[B2GP-PLYP-D3(BJ)//ωB97X-D3(BJ)] gas-phase dissociative ionization e⁻ + Cu(acac)(CO) → Cu(acac)⁺ + CO + 2 e⁻, acac: acetylacetonato (remark: not checked against measurements; the double hybrid and the other functionals disagree): thermodynamic threshold (T = 0 K) = 10.13 eV
[PBE0-D3(BJ)//ωB97X-D3(BJ)] gas-phase ion-pair formation e⁻ + As(OEt)3 → As(OEt)2⁺ + OEt⁻ + e⁻ (remark: not checked against measurements): thermodynamic threshold (T = 0 K) = 8.42 eV
[ωB97M-V//ωB97X-D3(BJ)] gas-phase C2H4⁺ formation via e⁻ + GeCl2(C2H4) → GeCl2 + C2H4⁺ + 2e⁻ (remark: not checked against measurements): thermodynamic threshold (T = 0 K) = 10.49 eV
[r²SCAN-D4//ωB97X-D3(BJ)] gas-phase dissociative ionization e⁻ + Hf(OtBu)4 → Hf(OtBu)3⁺ + OtBu + 2 e⁻ (remark: not checked against measurements): thermodynamic threshold (T = 0 K) = 10.63 eV
[r²SCAN-D4//ωB97X-D3(BJ)] gas-phase dissociative electron attachment e⁻ + TeEtF → TeEt + F⁻ (remark: not checked against measurements): thermodynamic threshold (T = 0 K) = 0.27 eV
[PBE0-D3(BJ)//ωB97X-D3(BJ)] gas-phase CO⁺ formation via e⁻ + IrI(CO) → IrI + CO⁺ + 2e⁻ (remark: not checked against measurements; a ground state's spin is unsure): thermodynamic threshold (T = 0 K) = 16.64 eV
[r²SCAN-D4//ωB97X-D3(BJ)] gas-phase dissociative ionization e⁻ + GeCl2(NEtMe) → GeCl2 + NEtMe⁺ (rearranged) + 2 e⁻ (remark: not checked against measurements): thermodynamic threshold (T = 0 K) = 6.60 eV
[ωB97M-V//ωB97X-D3(BJ)] reaction NbFCl(g) + e⁻ → NbF(g) + Cl⁻(g) (remark: not checked against measurements): thermodynamic threshold (T = 0 K) = 1.51 eV
[PBE0-D3(BJ)//ωB97X-D3(BJ)] gas-phase dissociative electron attachment e⁻ + IrCp(NMe3) → IrCp⁻ + NMe3 (remark: not checked against measurements): thermodynamic threshold (T = 0 K) = 0.65 eV
[B2GP-PLYP-D3(BJ)//ωB97X-D3(BJ)] gas-phase dissociative electron attachment e⁻ + AlCl(SMe) → AlCl⁻ + SMe (remark: not checked against measurements): thermodynamic threshold (T = 0 K) = 1.70 eV
[PBE0-D3(BJ)//ωB97X-D3(BJ)] the gas-phase dissociative electron attachment e⁻ + Ta(NH2)2 → Ta(NH2) + NH2⁻ (remark: not checked against measurements): thermodynamic threshold (T = 0 K) = 3.78 eV
[r²SCAN-D4//ωB97X-D3(BJ)] gas-phase dissociative ionization e⁻ + RhCp(CO)(N2) → Rh(CO)(N2) + Cp⁺ + 2 e⁻ (remark: not checked against measurements): thermodynamic threshold (T = 0 K) = 11.55 eV
[B2GP-PLYP-D3(BJ)//ωB97X-D3(BJ)] gas-phase reaction e + TeCl(SH) → Te(SH) + Cl⁺ + 2e (remark: not checked against measurements): thermodynamic threshold (T = 0 K) = 15.41 eV
[PBE0-D3(BJ)//ωB97X-D3(BJ)] reaction InCl3(CO)(g) + e⁻ → InCl2(CO)(g) + Cl⁻(g) (remark: not checked against measurements): thermodynamic threshold (T = 0 K) = 0.23 eV
[PBE0-D3(BJ)//ωB97X-D3(BJ)] gas-phase dissociative ionization e⁻ + Hf(EtCp)(NMe2)3 → Hf(NMe2)3 + EtCp⁺ + 2 e⁻ (remark: not checked against measurements; a ground state's spin is unsure): thermodynamic threshold (T = 0 K) = 12.00 eV
[CCSD(T)//ωB97X-D3(BJ)] the gas-phase dissociative ionization e⁻ + AlCl(NEt2) → Al(NEt2)⁺ + Cl + 2 e⁻ (remark: not checked against measurements): thermodynamic threshold (T = 0 K) = 11.01 eV